Calculated properties

| Crystal | Symmetry | System | Method | Calculated band gap [eV] |
|---|---|---|---|---|
| Y2Pt2In | P4/mbm | +3% biaxial strain in the (001) plane | HSE12s+SOC | 0.00 |